Calculated properties

compound, space group, case, method, remark, result
amorphous HfO₂ surface at a coverage of 6.7 OH per nm², -, "Ta atom (bonded to 5 Cl, and to O of the surface) of intact adsorbed TaCl5, at a coverage of 0.84/nm²", r²SCAN on r²SCAN+rVV10 geometries, "one small patch, and a learned potential made the glass; a bond of the surface opens", "Bader charge of Ta (ground state) 2.62 e; Bader charge of Ta (with the core hole, counting its charge) 2.35 e; adsorbate's gain of Bader electrons with the core hole (which overstates the charge transfer) 0.31"
distorted cubic TaN(100) without adsorbates, -, "surface Ta atom (bonded to 5 N, and to C of the adsorbate; 0.5 Å below the adsorbate-free surface's top heavy atom) beside reacted CF4 (split into CF2 (on Ta) and 2 × F (on Ta)), at a coverage of 0.65/nm²", r²SCAN on r²SCAN+rVV10 geometries, "the thin slab distorts; the surface is metastable, as it has a lower form; other products may be lower", "Bader charge of Ta (ground state) 1.87 e; Bader charge of Ta (with the core hole, counting its charge) 1.39 e"
one Ta atom on a free-standing 1H-MoS₂ sheet with an O impurity on one S site of the upper surface, -, "adsorption from the upper side, relaxed", r²SCAN+rVV10, -, Bader charge of Ta 1.47 e; Hirshfeld moment of Ta 1.06 μB; net spin moment 1 μB; shortest Ta-O distance 1.84 Å; shortest Ta-S distance 2.42 Å; shortest Ta-Mo distance 2.54 Å
"1H-WS₂ monolayer, free-standing, with two side-by-side S vacancies in the upper S plane and one Ta atom", -, "adsorption from the upper side, relaxed", r²SCAN+rVV10, -, Bader charge of Ta 0.92 e; Hirshfeld moment of Ta 0.19 μB; net spin moment 1 μB; shortest Ta-W distance 2.50 Å; shortest Ta-S distance 2.57 Å
single Ta atom on freestanding 1T-HfSe₂ monolayer with one Se vacancy in the top Se layer, -, "relaxed adsorption configuration, approached from below", r²SCAN+rVV10, -, Bader charge of Ta 0.60 e; shortest Ta-Se distance 2.45 Å; shortest Ta-Hf distance 2.93 Å
an extra Ta atom in amorphous Ta50C25N25, -, "relaxed from the largest voids, mean over sites", r2SCAN, a learned potential made the glass, Bader charge of Ta (at rest) 1.41 e; Bader volume of Ta (at rest) 12.8 Å³; magnetic moment of Ta (at rest) 0.0 μB; distance from Ta to its nearest atom (at rest) 2.14 Å
amorphous SiO₂ surface at a coverage of 4.1 OH per nm², -, "Ta atom (bonded to 5 Cl, and to O of the surface) of intact adsorbed TaCl5, at a coverage of 0.69/nm²", r²SCAN on r²SCAN+rVV10 geometries, "one small patch, and a learned potential made the glass; the surface is metastable, as it has a lower form", "Bader charge of Ta (ground state) 2.58 e; Bader charge of Ta (with the core hole, counting its charge) 2.30 e; adsorbate's gain of Bader electrons with the core hole (which overstates the charge transfer) 0.13"
silver, "Fm3̄m, #225", Ta_Ag at the (111) intrinsic stacking fault, r2SCAN, -, Bader charge of Ta (on the site nearest the fault plane) 1.19 e; distance from Ta to its nearest atom (on the site nearest the fault plane) 2.886 Å; Bader charge of Ta (far from the fault) 1.19 e; distance from Ta to its nearest atom (far from the fault) 2.887 Å; relaxation volume (far from the fault) 0.0 Å³
amorphous HfO₂ layer between (001)-oriented TaN electrodes with an additional 4.8 oxygen atoms per square nanometre, -, Ta atom (bonded to 2 O at 1.91 to 2.06 Å and 4 N at 2.07 to 2.36 Å; 0.7 Å outside the electrode's outer plane) in a stack, r2SCAN, "one small model of the interface; the stack has a lower, rebuilt form", Bader charge of Ta (ground state) 2.58 e
rhodium, "Fm3̄m, #225", Ta_Rh at the (111) intrinsic stacking fault, r2SCAN, -, Bader charge of Ta (on the site nearest the fault plane) 1.61 e; distance from Ta to its nearest atom (on the site nearest the fault plane) 2.675 Å; Bader charge of Ta (far from the fault) 1.62 e; distance from Ta to its nearest atom (far from the fault) 2.681 Å; relaxation volume (far from the fault) 3.5 Å³
W-site Ta in amorphous WN, -, averaged over sites, r2SCAN, a learned potential made the glass, Bader charge of Ta 1.88 e; Bader volume of Ta 12.3 Å³; magnetic moment of Ta 0.0 μB; distance from Ta to its nearest atom 2.05 Å
TiAl3, I4/mmm, "Ta migration by the vacancy mechanism, on Al's site, paired with a vacancy of Al", r2SCAN, -, Bader charge of Ta (at the transition state) -0.76 e; magnetic moment of Ta (at the transition state) 0.0 μB; relaxation volume (at the transition state) 2.0 Å³; shortest Ta-Al distance (at the transition state) 2.74 Å; shortest Ta-Ti distance (at the transition state) 2.79 Å
bare Ta(110) surface, -, "surface Ta atom (bonded to 10 Ta, and to Cl of the adsorbate; level with the adsorbate-free surface's top heavy atom; one of 6 alike) beside reacted AlCl3 (split into Al (on Ta) and 3 × Cl (on Ta)), at a coverage of 0.81/nm²", r²SCAN on r²SCAN+rVV10 geometries, other products may be lower, "Bader charge of Ta (ground state) 0.18 e; Bader charge of Ta (with the core hole, counting its charge) -0.53 e; range of the initial-state Ta 4f7/2 shifts over the like atoms (highest less lowest) 0.06 eV"
bare Ir(111), -, "Ta atom (bonded to 5 N, and to 2 Ir of the surface) of intact adsorbed Ta(NMe2)5, coverage 0.98 per nm²", r²SCAN on r²SCAN+rVV10 geometries, "partly dissociated, with a bond stretched by over 18%", "Bader charge of Ta (ground state) 2.36 e; Bader charge of Ta (with the core hole, counting its charge) 1.91 e; adsorbate's gain of Bader electrons with the core hole (which overstates the charge transfer) 1.09"
aluminum, "Fm3̄m, #225", "decohesion at a (111) layer of tantalum atoms substituting for aluminum, Ta at the cleaved surface after relaxation, Ta areal density 3.63 nm⁻², i.e. 1 per 4 in-plane primitive cells, uncharged cell, interlayer spacing 2.30 Å at the cut", r2SCAN, -, Bader charge of Ta -0.92 e; shortest Ta-Al distance 2.719 Å; height of Ta above the outermost host atom -0.27 Å